formula & case & theory & remark & shortest bond from adsorbate Cl to surface Hf [Å] & shortest bond from adsorbate W to surface O [Å] & shortest hydrogen bond (O-H···Cl, from the surface's H to the acceptor) [Å] & largest change in W-Cl bond length on adsorption [Å] \\
\hline
WCl$_{6}$ on the hydroxylated ($\bar{1}$11) facet of monoclinic-phase HfO$_{2}$ bearing both terminal (2.3 nm⁻²) and bridging (2.3 nm⁻²) OH & coverage 0.76 per nm², intact & r²SCAN+rVV10 & at best metastable, as a reacted form is lower in r2SCAN+rVV10; a bond of the surface opens & 2.58 & 1.85 & 2.33 & 0.293 \\